reaction H2* + Br* → HBr* + H* on Sc/Si-terminated ScSi(010) (axes c < a < b) by r2SCAN+rVV10//rev-vdW-DF2 (remark: the same calculation in rev-vdW-DF2 missed its lab check; probably too high; no saddle, and the path may rise further) => Ea along the proposed path (from separately adsorbed reactants) 2.20 eV
surface step RhCl(PF3)2* + Zn* → Rh(PF3)2* + ZnCl* on an Rh(111) slab carrying 15.9 preadsorbed Zn atoms per nm², surface cell area 1.57 nm² by rev-vdW-DF2 (remark: this method missed its lab check on clean surfaces' barriers; it may split as it lands; the barrier may be too low, as DFT didn't follow the whole path; no saddle, as the path falls straight to the products; the top lies below the separated reactants or products) => Ea along the proposed path (from separately adsorbed reactants) -0.15 eV
surface step HfBr* + H* → Hf* + HBr* on Si-terminated HfSi(210) (axes b < c < a) by optB88-vdW//rev-vdW-DF2 (remark: the same calculation in rev-vdW-DF2 missed its lab check; no saddle, and the path may rise further) => Ea along the proposed path (from separately adsorbed reactants) 2.66 eV
MoO2I2 + H → MoO2I + HI reaction with all species adsorbed on Mo(111) by RPBE//rev-vdW-DF2 (remark: a bond is so stretched that an adsorbate may be little more than its pieces; no saddle, and the path may rise further; the top lies below the separated reactants or products) => Ea along the proposed path (from separately adsorbed reactants) 2.19 eV